DFT results

rhombohedral Sr₂Zr₇O₁₆ (R3̄, #148), temperature: 300, mass of: Zr, mass: 178.5 / Boltzmann equation in r2SCAN, with Zr's mass set to 178.5 / wave-like tunneling fraction of the lattice thermal conductivity at room temperature from the Boltzmann transport equation in r2SCAN with the mass of one element altered 11.05 % / 4-phonon to total scattering rate ratio τ_4ph⁻¹/τ_tot⁻¹ for heat-carrying modes with one element's mass rescaled (phonon BTE, r2SCAN, 300 K) 3.9 % / mean free path Λ50 at which the normalized cumulative κ_lat reaches 0.5 (r²SCAN BTE, one element's mass modified, T = 300 K) 47.5 nm / κph,a (300 K, r2SCAN BTE, modified mass for one atomic species) 5.39 W/mK / b-axis lattice thermal conductivity at room temperature (BTE, r2SCAN) with the atomic mass of one element changed 5.39 W/mK / c-axis lattice thermal conductivity at room temperature from the Boltzmann transport equation in r2SCAN with the atomic mass of one element altered 6.27 W/mK
hexagonal La₂O₂S, temperature: 300, grain: 20, mass of: S, mass: 8.0 / Boltzmann equation in r2SCAN, with S's mass set to 8 / wave-like tunneling fraction of the lattice thermal conductivity at room temperature from the Boltzmann transport equation in r2SCAN with the mass of one element altered 1.00 % / 4-phonon to total scattering rate ratio τ_4ph⁻¹/τ_tot⁻¹ for heat-carrying modes with one element's mass rescaled (phonon BTE, r2SCAN, 300 K) 3.0 % / mean free path Λ50 at which the normalized cumulative κ_lat reaches 0.5 (r²SCAN BTE, one element's mass modified, T = 300 K) 79.6 nm / κph,a (300 K, r2SCAN BTE, modified mass for one atomic species) 12.35 W/mK / b-axis lattice thermal conductivity at room temperature (BTE, r2SCAN) with the atomic mass of one element changed 12.35 W/mK / c-axis lattice thermal conductivity at room temperature from the Boltzmann transport equation in r2SCAN with the atomic mass of one element altered 9.07 W/mK
Sr5MoN5 (C2/m), temperature: 300, mass of: Mo, mass: 52.0 / Boltzmann equation in r2SCAN+rVV10, with Mo's mass set to 52 / wave-like tunneling fraction of the lattice thermal conductivity at room temperature from the Boltzmann transport equation in r2SCAN with the mass of one element altered 11.83 % / 4-phonon to total scattering rate ratio τ_4ph⁻¹/τ_tot⁻¹ for heat-carrying modes with one element's mass rescaled (phonon BTE, r2SCAN, 300 K) 7.2 % / mean free path Λ50 at which the normalized cumulative κ_lat reaches 0.5 (r²SCAN BTE, one element's mass modified, T = 300 K) 36.5 nm / κph,a (300 K, r2SCAN BTE, modified mass for one atomic species) 2.41 W/mK / b-axis lattice thermal conductivity at room temperature (BTE, r2SCAN) with the atomic mass of one element changed 2.57 W/mK / c-axis lattice thermal conductivity at room temperature from the Boltzmann transport equation in r2SCAN with the atomic mass of one element altered 1.48 W/mK
tetragonal Cu₂BeGeTe₄ (I4̄, #82), temperature: 300, mass of: Te, mass: 79.0 / Boltzmann equation in r2SCAN, with Te's mass set to 79 / wave-like tunneling fraction of the lattice thermal conductivity at room temperature from the Boltzmann transport equation in r2SCAN with the mass of one element altered 0.75 % / 4-phonon to total scattering rate ratio τ_4ph⁻¹/τ_tot⁻¹ for heat-carrying modes with one element's mass rescaled (phonon BTE, r2SCAN, 300 K) 10.8 % / mean free path Λ50 at which the normalized cumulative κ_lat reaches 0.5 (r²SCAN BTE, one element's mass modified, T = 300 K) 148.6 nm / κph,a (300 K, r2SCAN BTE, modified mass for one atomic species) 9.71 W/mK / b-axis lattice thermal conductivity at room temperature (BTE, r2SCAN) with the atomic mass of one element changed 9.71 W/mK / c-axis lattice thermal conductivity at room temperature from the Boltzmann transport equation in r2SCAN with the atomic mass of one element altered 9.74 W/mK
α-Li₃AlH₆, temperature: 300, mass of: H, mass: 16.0 / Boltzmann equation in r2SCAN, with H's mass set to 16 / wave-like tunneling fraction of the lattice thermal conductivity at room temperature from the Boltzmann transport equation in r2SCAN with the mass of one element altered 22.00 % / 4-phonon to total scattering rate ratio τ_4ph⁻¹/τ_tot⁻¹ for heat-carrying modes with one element's mass rescaled (phonon BTE, r2SCAN, 300 K) 10.0 % / mean free path Λ50 at which the normalized cumulative κ_lat reaches 0.5 (r²SCAN BTE, one element's mass modified, T = 300 K) 21.2 nm / κph,a (300 K, r2SCAN BTE, modified mass for one atomic species) 3.15 W/mK / b-axis lattice thermal conductivity at room temperature (BTE, r2SCAN) with the atomic mass of one element changed 3.15 W/mK / c-axis lattice thermal conductivity at room temperature from the Boltzmann transport equation in r2SCAN with the atomic mass of one element altered 3.38 W/mK
zircon-type YAsO₄, temperature: 300, grain: 20, mass of: As, mass: 28.1 / Boltzmann equation in r2SCAN, with As's mass set to 28.1 / wave-like tunneling fraction of the lattice thermal conductivity at room temperature from the Boltzmann transport equation in r2SCAN with the mass of one element altered 2.84 % / 4-phonon to total scattering rate ratio τ_4ph⁻¹/τ_tot⁻¹ for heat-carrying modes with one element's mass rescaled (phonon BTE, r2SCAN, 300 K) 6.6 % / mean free path Λ50 at which the normalized cumulative κ_lat reaches 0.5 (r²SCAN BTE, one element's mass modified, T = 300 K) 45.0 nm / κph,a (300 K, r2SCAN BTE, modified mass for one atomic species) 11.87 W/mK / b-axis lattice thermal conductivity at room temperature (BTE, r2SCAN) with the atomic mass of one element changed 11.87 W/mK / c-axis lattice thermal conductivity at room temperature from the Boltzmann transport equation in r2SCAN with the atomic mass of one element altered 16.71 W/mK
Mg4ZnS5 (R3m), temperature: 300, grain: 20, mass of: Zn, mass: 24.3 / Boltzmann equation in r2SCAN+rVV10, with Zn's mass set to 24.3 / wave-like tunneling fraction of the lattice thermal conductivity at room temperature from the Boltzmann transport equation in r2SCAN with the mass of one element altered 1.18 % / 4-phonon to total scattering rate ratio τ_4ph⁻¹/τ_tot⁻¹ for heat-carrying modes with one element's mass rescaled (phonon BTE, r2SCAN, 300 K) 11.8 % / mean free path Λ50 at which the normalized cumulative κ_lat reaches 0.5 (r²SCAN BTE, one element's mass modified, T = 300 K) 55.3 nm / κph,a (300 K, r2SCAN BTE, modified mass for one atomic species) 29.31 W/mK / b-axis lattice thermal conductivity at room temperature (BTE, r2SCAN) with the atomic mass of one element changed 29.31 W/mK / c-axis lattice thermal conductivity at room temperature from the Boltzmann transport equation in r2SCAN with the atomic mass of one element altered 23.47 W/mK
rhombohedral CuTaO₃ (R3̄c, #167), temperature: 300, mass of: Cu, mass: 6.9 / Boltzmann equation in r2SCAN, with Cu's mass set to 6.9 / wave-like tunneling fraction of the lattice thermal conductivity at room temperature from the Boltzmann transport equation in r2SCAN with the mass of one element altered 9.02 % / 4-phonon to total scattering rate ratio τ_4ph⁻¹/τ_tot⁻¹ for heat-carrying modes with one element's mass rescaled (phonon BTE, r2SCAN, 300 K) 19.6 % / mean free path Λ50 at which the normalized cumulative κ_lat reaches 0.5 (r²SCAN BTE, one element's mass modified, T = 300 K) 10.7 nm / κph,a (300 K, r2SCAN BTE, modified mass for one atomic species) 6.44 W/mK / b-axis lattice thermal conductivity at room temperature (BTE, r2SCAN) with the atomic mass of one element changed 6.44 W/mK / c-axis lattice thermal conductivity at room temperature from the Boltzmann transport equation in r2SCAN with the atomic mass of one element altered 7.33 W/mK
orthorhombic NaCu₃O₂ (Ibam, #72), temperature: 300, mass of: Na, mass: 87.6 / Boltzmann equation in r2SCAN, with Na's mass set to 87.6 / wave-like tunneling fraction of the lattice thermal conductivity at room temperature from the Boltzmann transport equation in r2SCAN with the mass of one element altered 6.85 % / 4-phonon to total scattering rate ratio τ_4ph⁻¹/τ_tot⁻¹ for heat-carrying modes with one element's mass rescaled (phonon BTE, r2SCAN, 300 K) 18.0 % / mean free path Λ50 at which the normalized cumulative κ_lat reaches 0.5 (r²SCAN BTE, one element's mass modified, T = 300 K) 12.4 nm / κph,a (300 K, r2SCAN BTE, modified mass for one atomic species) 2.44 W/mK / b-axis lattice thermal conductivity at room temperature (BTE, r2SCAN) with the atomic mass of one element changed 3.97 W/mK / c-axis lattice thermal conductivity at room temperature from the Boltzmann transport equation in r2SCAN with the atomic mass of one element altered 3.91 W/mK
tetragonal CuGaSiSe₄ (I4̄, #82), temperature: 300, mass of: Cu, mass: 200.0 / Boltzmann equation in r2SCAN, with Cu's mass set to 200 / wave-like tunneling fraction of the lattice thermal conductivity at room temperature from the Boltzmann transport equation in r2SCAN with the mass of one element altered 1.84 % / 4-phonon to total scattering rate ratio τ_4ph⁻¹/τ_tot⁻¹ for heat-carrying modes with one element's mass rescaled (phonon BTE, r2SCAN, 300 K) 10.2 % / mean free path Λ50 at which the normalized cumulative κ_lat reaches 0.5 (r²SCAN BTE, one element's mass modified, T = 300 K) 200.1 nm / κph,a (300 K, r2SCAN BTE, modified mass for one atomic species) 3.71 W/mK / b-axis lattice thermal conductivity at room temperature (BTE, r2SCAN) with the atomic mass of one element changed 3.71 W/mK / c-axis lattice thermal conductivity at room temperature from the Boltzmann transport equation in r2SCAN with the atomic mass of one element altered 4.38 W/mK
cubic CaAl₂O₄ (Fd3̄m, #227), temperature: 300, mass of: Ca, mass: 112.4 / Boltzmann equation in r2SCAN, with Ca's mass set to 112.4 / wave-like tunneling fraction of the lattice thermal conductivity at room temperature from the Boltzmann transport equation in r2SCAN with the mass of one element altered 13.00 % / 4-phonon to total scattering rate ratio τ_4ph⁻¹/τ_tot⁻¹ for heat-carrying modes with one element's mass rescaled (phonon BTE, r2SCAN, 300 K) 3.0 % / mean free path Λ50 at which the normalized cumulative κ_lat reaches 0.5 (r²SCAN BTE, one element's mass modified, T = 300 K) 27.6 nm / κph,a (300 K, r2SCAN BTE, modified mass for one atomic species) 6.50 W/mK / b-axis lattice thermal conductivity at room temperature (BTE, r2SCAN) with the atomic mass of one element changed 6.50 W/mK / c-axis lattice thermal conductivity at room temperature from the Boltzmann transport equation in r2SCAN with the atomic mass of one element altered 6.50 W/mK
BaSn3O4 (P-62c), temperature: 300, mass of: Ba, mass: 226.0 / Boltzmann equation in r2SCAN, with Ba's mass set to 226 / wave-like tunneling fraction of the lattice thermal conductivity at room temperature from the Boltzmann transport equation in r2SCAN with the mass of one element altered 5.31 % / 4-phonon to total scattering rate ratio τ_4ph⁻¹/τ_tot⁻¹ for heat-carrying modes with one element's mass rescaled (phonon BTE, r2SCAN, 300 K) 8.4 % / mean free path Λ50 at which the normalized cumulative κ_lat reaches 0.5 (r²SCAN BTE, one element's mass modified, T = 300 K) 46.4 nm / κph,a (300 K, r2SCAN BTE, modified mass for one atomic species) 1.73 W/mK / b-axis lattice thermal conductivity at room temperature (BTE, r2SCAN) with the atomic mass of one element changed 1.73 W/mK / c-axis lattice thermal conductivity at room temperature from the Boltzmann transport equation in r2SCAN with the atomic mass of one element altered 6.27 W/mK
β-Ga₂O₃, temperature: 300, mass of: O, mass: 4.0 / Boltzmann equation in r2SCAN, with O's mass set to 4 / wave-like tunneling fraction of the lattice thermal conductivity at room temperature from the Boltzmann transport equation in r2SCAN with the mass of one element altered 0.70 % / 4-phonon to total scattering rate ratio τ_4ph⁻¹/τ_tot⁻¹ for heat-carrying modes with one element's mass rescaled (phonon BTE, r2SCAN, 300 K) 3.8 % / mean free path Λ50 at which the normalized cumulative κ_lat reaches 0.5 (r²SCAN BTE, one element's mass modified, T = 300 K) 89.1 nm / κph,a (300 K, r2SCAN BTE, modified mass for one atomic species) 22.33 W/mK / b-axis lattice thermal conductivity at room temperature (BTE, r2SCAN) with the atomic mass of one element changed 38.21 W/mK / c-axis lattice thermal conductivity at room temperature from the Boltzmann transport equation in r2SCAN with the atomic mass of one element altered 28.25 W/mK
Li2ZnSiS4 (Pc), temperature: 300, mass of: Si, mass: 118.7 / Boltzmann equation in r2SCAN, with Si's mass set to 118.7 / wave-like tunneling fraction of the lattice thermal conductivity at room temperature from the Boltzmann transport equation in r2SCAN with the mass of one element altered 1.76 % / 4-phonon to total scattering rate ratio τ_4ph⁻¹/τ_tot⁻¹ for heat-carrying modes with one element's mass rescaled (phonon BTE, r2SCAN, 300 K) 9.3 % / mean free path Λ50 at which the normalized cumulative κ_lat reaches 0.5 (r²SCAN BTE, one element's mass modified, T = 300 K) 107.8 nm / κph,a (300 K, r2SCAN BTE, modified mass for one atomic species) 8.93 W/mK / b-axis lattice thermal conductivity at room temperature (BTE, r2SCAN) with the atomic mass of one element changed 7.79 W/mK / c-axis lattice thermal conductivity at room temperature from the Boltzmann transport equation in r2SCAN with the atomic mass of one element altered 7.99 W/mK
Mg3ZnTe4 (P-43m), temperature: 300, mass of: Mg, mass: 127.6 / Boltzmann equation in r2SCAN, with Mg's mass set to 127.6 / wave-like tunneling fraction of the lattice thermal conductivity at room temperature from the Boltzmann transport equation in r2SCAN with the mass of one element altered 1.88 % / 4-phonon to total scattering rate ratio τ_4ph⁻¹/τ_tot⁻¹ for heat-carrying modes with one element's mass rescaled (phonon BTE, r2SCAN, 300 K) 15.0 % / mean free path Λ50 at which the normalized cumulative κ_lat reaches 0.5 (r²SCAN BTE, one element's mass modified, T = 300 K) 130.0 nm / κph,a (300 K, r2SCAN BTE, modified mass for one atomic species) 6.75 W/mK / b-axis lattice thermal conductivity at room temperature (BTE, r2SCAN) with the atomic mass of one element changed 6.75 W/mK / c-axis lattice thermal conductivity at room temperature from the Boltzmann transport equation in r2SCAN with the atomic mass of one element altered 6.75 W/mK
rock-salt MgSe (Fm-3m), temperature: 300, mass of: Se, mass: 32.1 / Boltzmann equation in r2SCAN, with Se's mass set to 32.1 / wave-like tunneling fraction of the lattice thermal conductivity at room temperature from the Boltzmann transport equation in r2SCAN with the mass of one element altered 1.78 % / 4-phonon to total scattering rate ratio τ_4ph⁻¹/τ_tot⁻¹ for heat-carrying modes with one element's mass rescaled (phonon BTE, r2SCAN, 300 K) 21.4 % / mean free path Λ50 at which the normalized cumulative κ_lat reaches 0.5 (r²SCAN BTE, one element's mass modified, T = 300 K) 15.3 nm / κph,a (300 K, r2SCAN BTE, modified mass for one atomic species) 10.96 W/mK / b-axis lattice thermal conductivity at room temperature (BTE, r2SCAN) with the atomic mass of one element changed 10.96 W/mK / c-axis lattice thermal conductivity at room temperature from the Boltzmann transport equation in r2SCAN with the atomic mass of one element altered 10.96 W/mK
monoclinic Cu₂ZnSiTe₂S₂ (C2, #5), temperature: 300, mass of: Te, mass: 32.1 / Boltzmann equation in r2SCAN+rVV10, with Te's mass set to 32.1 / wave-like tunneling fraction of the lattice thermal conductivity at room temperature from the Boltzmann transport equation in r2SCAN with the mass of one element altered 1.66 % / 4-phonon to total scattering rate ratio τ_4ph⁻¹/τ_tot⁻¹ for heat-carrying modes with one element's mass rescaled (phonon BTE, r2SCAN, 300 K) 13.0 % / mean free path Λ50 at which the normalized cumulative κ_lat reaches 0.5 (r²SCAN BTE, one element's mass modified, T = 300 K) 181.3 nm / κph,a (300 K, r2SCAN BTE, modified mass for one atomic species) 7.39 W/mK / b-axis lattice thermal conductivity at room temperature (BTE, r2SCAN) with the atomic mass of one element changed 6.93 W/mK / c-axis lattice thermal conductivity at room temperature from the Boltzmann transport equation in r2SCAN with the atomic mass of one element altered 6.90 W/mK
RaY2F8 (C2/m), temperature: 300, mass of: Ra, mass: 137.3 / Boltzmann equation in r2SCAN, with Ra's mass set to 137.3 / wave-like tunneling fraction of the lattice thermal conductivity at room temperature from the Boltzmann transport equation in r2SCAN with the mass of one element altered 13.00 % / 4-phonon to total scattering rate ratio τ_4ph⁻¹/τ_tot⁻¹ for heat-carrying modes with one element's mass rescaled (phonon BTE, r2SCAN, 300 K) 7.0 % / mean free path Λ50 at which the normalized cumulative κ_lat reaches 0.5 (r²SCAN BTE, one element's mass modified, T = 300 K) 13.0 nm / κph,a (300 K, r2SCAN BTE, modified mass for one atomic species) 3.23 W/mK / b-axis lattice thermal conductivity at room temperature (BTE, r2SCAN) with the atomic mass of one element changed 2.91 W/mK / c-axis lattice thermal conductivity at room temperature from the Boltzmann transport equation in r2SCAN with the atomic mass of one element altered 3.64 W/mK
stannite Cu₂ZnSiTe₄, temperature: 300, mass of: Zn, mass: 112.4 / Boltzmann equation in r2SCAN+rVV10, with Zn's mass set to 112.4 / wave-like tunneling fraction of the lattice thermal conductivity at room temperature from the Boltzmann transport equation in r2SCAN with the mass of one element altered 1.19 % / 4-phonon to total scattering rate ratio τ_4ph⁻¹/τ_tot⁻¹ for heat-carrying modes with one element's mass rescaled (phonon BTE, r2SCAN, 300 K) 14.4 % / mean free path Λ50 at which the normalized cumulative κ_lat reaches 0.5 (r²SCAN BTE, one element's mass modified, T = 300 K) 155.8 nm / κph,a (300 K, r2SCAN BTE, modified mass for one atomic species) 8.20 W/mK / b-axis lattice thermal conductivity at room temperature (BTE, r2SCAN) with the atomic mass of one element changed 8.20 W/mK / c-axis lattice thermal conductivity at room temperature from the Boltzmann transport equation in r2SCAN with the atomic mass of one element altered 7.19 W/mK
orthorhombic KSn₃As₃ (Pnma, #62), temperature: 300, mass of: K, mass: 85.5 / Boltzmann equation in r2SCAN+rVV10, with K's mass set to 85.5 / wave-like tunneling fraction of the lattice thermal conductivity at room temperature from the Boltzmann transport equation in r2SCAN with the mass of one element altered 6.59 % / 4-phonon to total scattering rate ratio τ_4ph⁻¹/τ_tot⁻¹ for heat-carrying modes with one element's mass rescaled (phonon BTE, r2SCAN, 300 K) 14.6 % / mean free path Λ50 at which the normalized cumulative κ_lat reaches 0.5 (r²SCAN BTE, one element's mass modified, T = 300 K) 14.3 nm / κph,a (300 K, r2SCAN BTE, modified mass for one atomic species) 0.73 W/mK / b-axis lattice thermal conductivity at room temperature (BTE, r2SCAN) with the atomic mass of one element changed 2.86 W/mK / c-axis lattice thermal conductivity at room temperature from the Boltzmann transport equation in r2SCAN with the atomic mass of one element altered 0.36 W/mK
hexagonal LuGaO₃ (P6₃cm, #185), temperature: 300, mass of: Lu, mass: 70.0 / Boltzmann equation in r2SCAN, with Lu's mass set to 70 / wave-like tunneling fraction of the lattice thermal conductivity at room temperature from the Boltzmann transport equation in r2SCAN with the mass of one element altered 5.05 % / 4-phonon to total scattering rate ratio τ_4ph⁻¹/τ_tot⁻¹ for heat-carrying modes with one element's mass rescaled (phonon BTE, r2SCAN, 300 K) 2.7 % / mean free path Λ50 at which the normalized cumulative κ_lat reaches 0.5 (r²SCAN BTE, one element's mass modified, T = 300 K) 119.8 nm / κph,a (300 K, r2SCAN BTE, modified mass for one atomic species) 14.21 W/mK / b-axis lattice thermal conductivity at room temperature (BTE, r2SCAN) with the atomic mass of one element changed 14.21 W/mK / c-axis lattice thermal conductivity at room temperature from the Boltzmann transport equation in r2SCAN with the atomic mass of one element altered 19.18 W/mK
HgBe3Te4 (P-43m), temperature: 300, mass of: Hg, mass: 112.4 / Boltzmann equation in r2SCAN, with Hg's mass set to 112.4 / wave-like tunneling fraction of the lattice thermal conductivity at room temperature from the Boltzmann transport equation in r2SCAN with the mass of one element altered 1.24 % / 4-phonon to total scattering rate ratio τ_4ph⁻¹/τ_tot⁻¹ for heat-carrying modes with one element's mass rescaled (phonon BTE, r2SCAN, 300 K) 13.1 % / mean free path Λ50 at which the normalized cumulative κ_lat reaches 0.5 (r²SCAN BTE, one element's mass modified, T = 300 K) 83.2 nm / κph,a (300 K, r2SCAN BTE, modified mass for one atomic species) 8.18 W/mK / b-axis lattice thermal conductivity at room temperature (BTE, r2SCAN) with the atomic mass of one element changed 8.18 W/mK / c-axis lattice thermal conductivity at room temperature from the Boltzmann transport equation in r2SCAN with the atomic mass of one element altered 8.18 W/mK
Cd2ZnTe3 (Imm2), temperature: 300, grain: 50, mass of: Cd, mass: 200.6 / Boltzmann equation in r2SCAN, with Cd's mass set to 200.6 / wave-like tunneling fraction of the lattice thermal conductivity at room temperature from the Boltzmann transport equation in r2SCAN with the mass of one element altered 1.55 % / 4-phonon to total scattering rate ratio τ_4ph⁻¹/τ_tot⁻¹ for heat-carrying modes with one element's mass rescaled (phonon BTE, r2SCAN, 300 K) 18.4 % / mean free path Λ50 at which the normalized cumulative κ_lat reaches 0.5 (r²SCAN BTE, one element's mass modified, T = 300 K) 171.2 nm / κph,a (300 K, r2SCAN BTE, modified mass for one atomic species) 3.99 W/mK / b-axis lattice thermal conductivity at room temperature (BTE, r2SCAN) with the atomic mass of one element changed 3.36 W/mK / c-axis lattice thermal conductivity at room temperature from the Boltzmann transport equation in r2SCAN with the atomic mass of one element altered 3.57 W/mK
orthorhombic MgZnPtO₄ (Imma, #74), temperature: 300, grain: 20, mass of: Pt, mass: 24.3 / Boltzmann equation in r2SCAN, with Pt's mass set to 24.3 / wave-like tunneling fraction of the lattice thermal conductivity at room temperature from the Boltzmann transport equation in r2SCAN with the mass of one element altered 1.79 % / 4-phonon to total scattering rate ratio τ_4ph⁻¹/τ_tot⁻¹ for heat-carrying modes with one element's mass rescaled (phonon BTE, r2SCAN, 300 K) 5.3 % / mean free path Λ50 at which the normalized cumulative κ_lat reaches 0.5 (r²SCAN BTE, one element's mass modified, T = 300 K) 177.2 nm / κph,a (300 K, r2SCAN BTE, modified mass for one atomic species) 20.14 W/mK / b-axis lattice thermal conductivity at room temperature (BTE, r2SCAN) with the atomic mass of one element changed 27.80 W/mK / c-axis lattice thermal conductivity at room temperature from the Boltzmann transport equation in r2SCAN with the atomic mass of one element altered 21.95 W/mK
Sc3AlO6 (R-3), temperature: 300, mass of: Sc, mass: 175.0 / Boltzmann equation in r2SCAN, with Sc's mass set to 175 / wave-like tunneling fraction of the lattice thermal conductivity at room temperature from the Boltzmann transport equation in r2SCAN with the mass of one element altered 3.84 % / 4-phonon to total scattering rate ratio τ_4ph⁻¹/τ_tot⁻¹ for heat-carrying modes with one element's mass rescaled (phonon BTE, r2SCAN, 300 K) 2.4 % / mean free path Λ50 at which the normalized cumulative κ_lat reaches 0.5 (r²SCAN BTE, one element's mass modified, T = 300 K) 121.0 nm / κph,a (300 K, r2SCAN BTE, modified mass for one atomic species) 14.07 W/mK / b-axis lattice thermal conductivity at room temperature (BTE, r2SCAN) with the atomic mass of one element changed 14.07 W/mK / c-axis lattice thermal conductivity at room temperature from the Boltzmann transport equation in r2SCAN with the atomic mass of one element altered 12.14 W/mK
monoclinic Lu₂O₂(O₂) (C2/m, #12), temperature: 300, mass of: O, mass: 175.0 / Boltzmann equation in r2SCAN, with O's mass set to 175 / wave-like tunneling fraction of the lattice thermal conductivity at room temperature from the Boltzmann transport equation in r2SCAN with the mass of one element altered 1.41 % / 4-phonon to total scattering rate ratio τ_4ph⁻¹/τ_tot⁻¹ for heat-carrying modes with one element's mass rescaled (phonon BTE, r2SCAN, 300 K) 4.4 % / mean free path Λ50 at which the normalized cumulative κ_lat reaches 0.5 (r²SCAN BTE, one element's mass modified, T = 300 K) 25.6 nm / κph,a (300 K, r2SCAN BTE, modified mass for one atomic species) 9.60 W/mK / b-axis lattice thermal conductivity at room temperature (BTE, r2SCAN) with the atomic mass of one element changed 8.29 W/mK / c-axis lattice thermal conductivity at room temperature from the Boltzmann transport equation in r2SCAN with the atomic mass of one element altered 9.17 W/mK
Y2MgTe4 (Fd-3m), temperature: 300, mass of: Mg, mass: 112.0 / Boltzmann equation in r2SCAN, with Mg's mass set to 112 / wave-like tunneling fraction of the lattice thermal conductivity at room temperature from the Boltzmann transport equation in r2SCAN with the mass of one element altered 4.05 % / 4-phonon to total scattering rate ratio τ_4ph⁻¹/τ_tot⁻¹ for heat-carrying modes with one element's mass rescaled (phonon BTE, r2SCAN, 300 K) 11.5 % / mean free path Λ50 at which the normalized cumulative κ_lat reaches 0.5 (r²SCAN BTE, one element's mass modified, T = 300 K) 97.1 nm / κph,a (300 K, r2SCAN BTE, modified mass for one atomic species) 3.09 W/mK / b-axis lattice thermal conductivity at room temperature (BTE, r2SCAN) with the atomic mass of one element changed 3.09 W/mK / c-axis lattice thermal conductivity at room temperature from the Boltzmann transport equation in r2SCAN with the atomic mass of one element altered 3.09 W/mK
tetragonal MgZnTe₂ (P4̄m2, #115), temperature: 300, mass of: Mg, mass: 9.0 / Boltzmann equation in r2SCAN+rVV10, with Mg's mass set to 9 / wave-like tunneling fraction of the lattice thermal conductivity at room temperature from the Boltzmann transport equation in r2SCAN with the mass of one element altered 0.47 % / 4-phonon to total scattering rate ratio τ_4ph⁻¹/τ_tot⁻¹ for heat-carrying modes with one element's mass rescaled (phonon BTE, r2SCAN, 300 K) 18.2 % / mean free path Λ50 at which the normalized cumulative κ_lat reaches 0.5 (r²SCAN BTE, one element's mass modified, T = 300 K) 168.9 nm / κph,a (300 K, r2SCAN BTE, modified mass for one atomic species) 11.68 W/mK / b-axis lattice thermal conductivity at room temperature (BTE, r2SCAN) with the atomic mass of one element changed 11.68 W/mK / c-axis lattice thermal conductivity at room temperature from the Boltzmann transport equation in r2SCAN with the atomic mass of one element altered 10.15 W/mK
CaAl2Si2-type BaMg₂As₂, temperature: 300, mass of: Ba, mass: 40.1 / Boltzmann equation in r2SCAN, with Ba's mass set to 40.1 / wave-like tunneling fraction of the lattice thermal conductivity at room temperature from the Boltzmann transport equation in r2SCAN with the mass of one element altered 1.24 % / 4-phonon to total scattering rate ratio τ_4ph⁻¹/τ_tot⁻¹ for heat-carrying modes with one element's mass rescaled (phonon BTE, r2SCAN, 300 K) 5.4 % / mean free path Λ50 at which the normalized cumulative κ_lat reaches 0.5 (r²SCAN BTE, one element's mass modified, T = 300 K) 28.6 nm / κph,a (300 K, r2SCAN BTE, modified mass for one atomic species) 8.21 W/mK / b-axis lattice thermal conductivity at room temperature (BTE, r2SCAN) with the atomic mass of one element changed 8.21 W/mK / c-axis lattice thermal conductivity at room temperature from the Boltzmann transport equation in r2SCAN with the atomic mass of one element altered 5.69 W/mK
tetragonal ZnIn₂GeN₄ (I4̄2m, #121), temperature: 300, mass of: N, mass: 70.0 / Boltzmann equation in r2SCAN, with N's mass set to 70 / wave-like tunneling fraction of the lattice thermal conductivity at room temperature from the Boltzmann transport equation in r2SCAN with the mass of one element altered 0.56 % / 4-phonon to total scattering rate ratio τ_4ph⁻¹/τ_tot⁻¹ for heat-carrying modes with one element's mass rescaled (phonon BTE, r2SCAN, 300 K) 5.9 % / mean free path Λ50 at which the normalized cumulative κ_lat reaches 0.5 (r²SCAN BTE, one element's mass modified, T = 300 K) 99.1 nm / κph,a (300 K, r2SCAN BTE, modified mass for one atomic species) 27.70 W/mK / b-axis lattice thermal conductivity at room temperature (BTE, r2SCAN) with the atomic mass of one element changed 27.70 W/mK / c-axis lattice thermal conductivity at room temperature from the Boltzmann transport equation in r2SCAN with the atomic mass of one element altered 27.31 W/mK
rhombohedral Mg₃Ga₂S₆ (R3, #146), temperature: 300, mass of: Mg, mass: 63.5 / Boltzmann equation in r2SCAN, with Mg's mass set to 63.5 / wave-like tunneling fraction of the lattice thermal conductivity at room temperature from the Boltzmann transport equation in r2SCAN with the mass of one element altered 2.08 % / 4-phonon to total scattering rate ratio τ_4ph⁻¹/τ_tot⁻¹ for heat-carrying modes with one element's mass rescaled (phonon BTE, r2SCAN, 300 K) 9.7 % / mean free path Λ50 at which the normalized cumulative κ_lat reaches 0.5 (r²SCAN BTE, one element's mass modified, T = 300 K) 115.4 nm / κph,a (300 K, r2SCAN BTE, modified mass for one atomic species) 6.14 W/mK / b-axis lattice thermal conductivity at room temperature (BTE, r2SCAN) with the atomic mass of one element changed 6.14 W/mK / c-axis lattice thermal conductivity at room temperature from the Boltzmann transport equation in r2SCAN with the atomic mass of one element altered 6.11 W/mK
chalcopyrite CuAlS2 (I-42d), temperature: 300, mass of: Al, mass: 69.7 / Boltzmann equation in r2SCAN+rVV10, with Al's mass set to 69.7 / wave-like tunneling fraction of the lattice thermal conductivity at room temperature from the Boltzmann transport equation in r2SCAN with the mass of one element altered 1.35 % / 4-phonon to total scattering rate ratio τ_4ph⁻¹/τ_tot⁻¹ for heat-carrying modes with one element's mass rescaled (phonon BTE, r2SCAN, 300 K) 15.2 % / mean free path Λ50 at which the normalized cumulative κ_lat reaches 0.5 (r²SCAN BTE, one element's mass modified, T = 300 K) 204.2 nm / κph,a (300 K, r2SCAN BTE, modified mass for one atomic species) 10.57 W/mK / b-axis lattice thermal conductivity at room temperature (BTE, r2SCAN) with the atomic mass of one element changed 10.57 W/mK / c-axis lattice thermal conductivity at room temperature from the Boltzmann transport equation in r2SCAN with the atomic mass of one element altered 11.22 W/mK